Calculated properties

Within the Wannier-Mott model (on r2SCAN's masses and permittivity), CaZnOS (P63mc) is found to have a Wannier-Mott exciton binding energy of 0.129 eV and an exciton Bohr radius (Wannier-Mott model) of 12.6 Å.
Within the Wannier-Mott model (on r2SCAN's masses and permittivity), rock-salt BaO is found to have a Wannier-Mott exciton binding energy of 0.304 eV and an exciton Bohr radius (Wannier-Mott model) of 6.1 Å.
Within the Wannier-Mott model (on r2SCAN's masses and permittivity), hexagonal KLiTe (P63/mmc, no. 194) is found to have a Wannier-Mott exciton binding energy of 0.161 eV and an exciton Bohr radius (Wannier-Mott model) of 11.2 Å.